Simulation summary

Calculations on a freestanding sheet of WTe2 (2L, θ = 180°, Te atop W) with GGA-PBE yield an electron affinity of 3.6 eV.
Calculations on a freestanding sheet of Bi2SeTe2 (bilayer, parallel stacking, Te over Te) with HSEsol (remark: doubtful) yield an electron affinity of 5.3 eV.
Calculations on a freestanding sheet of ordered GaSe0.5S0.5 with DFT-LDA (remark: doubtful) yield an electron affinity of 3.8 eV.
Calculations on a freestanding sheet of MoTe2 with rev-vdW-DF2 yield an electron affinity of 4.0 eV.
With DFT-LDA, we obtain for a freestanding sheet of ZrAsBr (bilayer, one layer rotated by 180°, As directly above As) (remark: doubtful) an electron affinity of 3.9 eV.
With HSEsol, we obtain for a sheet of InGaSe2 (two layers, parallel, Se over Se) (remark: doubtful) an electron affinity of 4.4 eV.
With PBE+D3(BJ), we obtain for a sheet of GaSe (two layers, parallel, Se over Se) an electron affinity of 3.9 eV.
With HSE06@PBE, we obtain for a sheet of In2SeS (two layers, turned 180°, Se over S) (remark: doubtful) an electron affinity of 4.6 eV.
Calculations on a sheet of WSeTe with RPBE (remark: doubtful) yield an electron affinity of 3.0 eV.
Calculations on a sheet of CdBr2 (two layers, parallel, Br over Cd) with PBE+D3 yield an electron affinity of 4.2 eV.
With HSE06@PBE, we obtain for a freestanding sheet of BiSbSeTe2 (2L, θ = 180°, Te atop Se) (remark: doubtful) an electron affinity of 4.9 eV.
With HSE06@PBE, we obtain for a freestanding sheet of Sb2SeTe2 (2L, θ = 180°, Te atop Sb) (remark: doubtful) an electron affinity of 4.7 eV.